Calculated properties

Calculations on a neutral vacancy on the Ta sublattice in Sr3Ta4O12 in #204 (calculated in a cell of 38 atoms) with r2SCAN yield a DOS near E_F (about ±0.4 eV) of 0.176 states/eV per atom.

Calculations on Ca4PdAg in #124 with r²SCAN+rVV10 yield a DOS near E_F (about ±0.4 eV) of 0.633 states/eV per atom.

Calculations on Ti8C4O3 in C2/m with N12 yield a DOS near E_F (about ±0.4 eV) of 0.442 states/eV per atom.

Calculations on Ta4GaTeSe3S4 in #160 with r²SCAN+SOC yield a DOS near E_F (about ±0.4 eV) of 0.295 states/eV per atom.

Calculations on Br incorporated on the S sublattice in Zr3S in #63 (substitution level 1/6) with AM05 yield a DOS near E_F (about ±0.4 eV) of 0.753 states/eV per atom.

Calculations on Fe2CrMn in Immm with r2SCAN (remark: doubtful) yield a DOS near E_F (about ±0.4 eV) of 1.024 states/eV per atom, a spin polarization P close to the Fermi level of -13.86 %, a Voigt–Reuss–Hill shear modulus of 35.13 GPa, an aggregate Young's modulus Y (VRH) of 93.92 GPa, a max. atomic spin moment m_s of 2.958 μ_B and a VRH Poisson's ratio of 0.337.

With HSE06, we obtain for La2PdAs2 in #194 a DOS near E_F (about ±0.4 eV) of 0.156 states/eV per atom.

Calculations on Si incorporated on the Ge sublattice (site 2 of 2) in Sn2Ge4Te7 in #166 (substitution level 1/16) with LDA yield a DOS near E_F (about ±0.4 eV) of 0.438 states/eV per atom.

With GAM, we obtain for P incorporated on the Se sublattice (site 4 of 7) in Hf2Zr3Se7Te3 in #1 (substitution level 1/14) a DOS near E_F (about ±0.4 eV) of 0.177 states/eV per atom.

With r2SCAN, we obtain for a neutral Hf-on-V antisite in Hf5VC2N4 in P3m1 (48-atom cell) (remark: doubtful: the cells may differ in a second way, such as a distortion that only some of them made, so their differences needn't come from the stated change) a DOS near E_F (about ±0.4 eV) of 0.282 states/eV per atom.

With r2SCAN, we obtain for Co25Pb2 in #139 (middle pair) a DOS near E_F (about ±0.4 eV) of 0.795 states/eV per atom, a spin polarization P close to the Fermi level of -63.72 % and a max. atomic spin moment m_s of 1.994 μ_B.

With r²SCAN+rVV10, we obtain for Zr4CoNi in #97 a DOS near E_F (about ±0.4 eV) of 1.121 states/eV per atom.

Calculations on Ba2Zn in #139 with r2SCAN yield a DOS near E_F (about ±0.4 eV) of 0.927 states/eV per atom.

Calculations on Se substituting for S in PuS in Fm-3m (1 in 16) with PBEsol yield a DOS near E_F (about ±0.4 eV) of 2.785 states/eV per atom, a spin polarization P close to the Fermi level of 88.19 %, a net magnetic moment of the simulation cell (spin only) of 88.7 μ_B and a max. atomic spin moment m_s of 4.840 μ_B.

With PBEsol, we obtain for a neutral V-on-Fe antisite in VCrFeSi in F-43m (32-atom cell) a DOS near E_F (about ±0.4 eV) of 0.904 states/eV per atom, a spin polarization P close to the Fermi level of -14.08 % and a max. atomic spin moment m_s of 0.325 μ_B.

Calculations on Au incorporated on the Ir sublattice (site 1 of 2) in Ru3Ir2 in #187 (6.25% Au-doped) with HSE06 yield a DOS near E_F (about ±0.4 eV) of 0.675 states/eV per atom.

Calculations on TaMoFe4 in #164 with HSE06 yield a DOS near E_F (about ±0.4 eV) of 0.447 states/eV per atom, a spin polarization P close to the Fermi level of 26.91 % and a max. atomic spin moment m_s of 2.979 μ_B.

Calculations on a neutral interstitial O atom in Hf4GaSnN2 in #187 (calculated in a cell of 32 atoms) with PBEsol yield a DOS near E_F (about ±0.4 eV) of 0.337 states/eV per atom.

Calculations on Mn incorporated on the Ni sublattice (6-fold site) in Ti4Ni7Ge6 in #229 (substitution level 1/14) with PBEsol yield a DOS near E_F (about ±0.4 eV) of 0.805 states/eV per atom.

Calculations on a neutral V-on-Ni antisite in VNiGa in I4mm (27-atom cell) with r²SCAN+rVV10 (remark: doubtful) yield a DOS near E_F (about ±0.4 eV) of 0.658 states/eV per atom, a spin polarization P close to the Fermi level of -5.05 %, a net magnetic moment of the simulation cell (spin only) of 3.675 μ_B and a max. atomic spin moment m_s of 1.619 μ_B.

Calculations on Au5Cu3Ni in Fmm2 with r2SCAN yield a DOS near E_F (about ±0.4 eV) of 0.411 states/eV per atom.

With r²SCAN+rVV10, we obtain for MnPtPd2 in #123 a DOS near E_F (about ±0.4 eV) of 0.759 states/eV per atom, a spin polarization P close to the Fermi level of -9.68 % and a max. atomic spin moment m_s of 4.214 μ_B.

Calculations on Cu2BiF8 in #12 with r²SCAN+D3(BJ) yield a DOS near E_F (about ±0.4 eV) of 0.183 states/eV per atom, a spin polarization P close to the Fermi level of -38.99 % and a max. atomic spin moment m_s of 0.937 μ_B.

Calculations on neutral Hf on the Mo site in Hf2MoN3 in #187 (calculated in a cell of 48 atoms) with r2SCAN yield a DOS near E_F (about ±0.4 eV) of 0.471 states/eV per atom.

With r2SCAN, we obtain for Mg2Co3Ga in #166 a DOS near E_F (about ±0.4 eV) of 0.441 states/eV per atom, a spin polarization P close to the Fermi level of -26.54 % and a max. atomic spin moment m_s of 1.611 μ_B.

Calculations on Pt substituting for Ir in Mg6IrZn in I4/mmm (20% Pt) with SCAN yield a DOS near E_F (about ±0.4 eV) of 0.307 states/eV per atom.

Calculations on HfNiP in P-6m2 with HSE06 yield a DOS near E_F (about ±0.4 eV) of 0.386 states/eV per atom.

Calculations on a neutral N vacancy in Ti4TaN4 in I4/m (36-atom cell) with r2SCAN yield a DOS near E_F (about ±0.4 eV) of 0.443 states/eV per atom.

With HSE06, we obtain for SrAu3Ag2 in #191 a DOS near E_F (about ±0.4 eV) of 0.338 states/eV per atom.

Calculations on Zr3FeAl3Si2 in P-62m with WC yield a DOS near E_F (about ±0.4 eV) of 0.645 states/eV per atom.

With PBEsol, we obtain for TiNbCo8Al2 in P3m1 a DOS near E_F (about ±0.4 eV) of 1.253 states/eV per atom, a spin polarization P close to the Fermi level of -15.93 % and a max. atomic spin moment m_s of 0.884 μ_B.

Calculations on neutral Ag on the Al site (site 3 of 6) in NiAgCu2Al6 in #8 (calculated in a cell of 30 atoms) with HSE06 yield a DOS near E_F (about ±0.4 eV) of 0.185 states/eV per atom.